formula	system	theory	remark	result
the reaction Ru(C2H5)Cp(CO)2* → Ru(cyclo[CCHCHCHCH])(C2H5)(CO)2* + H* on Ru(0001) precovered with 7.5 H per nm²	1.59 nm² cell	harmonic transition-state theory on rev-vdW-DF2	this method missed its lab check on clean surfaces' barriers; may be too fast, as any rise to the separated fragments isn't counted	log10(kf/s⁻¹) at 200 °C 12.3; log10(kf/s⁻¹) at 300 °C 12.4; log10(kf/s⁻¹) at 400 °C 12.5; log10 of the probability of reaction per impinging gas molecule at 300 °C, provided the layer does not block it 0.0
Al(CH3)F* → Al(CH3)* + F* on Mo(321)	-	harmonic transition-state theory on r2SCAN+rVV10//rev-vdW-DF2	the same calculation in rev-vdW-DF2 missed its lab check on barriers	log10(kf/s⁻¹) at 200 °C 11.6; log10(kf/s⁻¹) at 300 °C 11.8; log10(kf/s⁻¹) at 400 °C 12.0; log10(k_rev/s⁻¹) at 300 °C, per site at unit coverages 8.8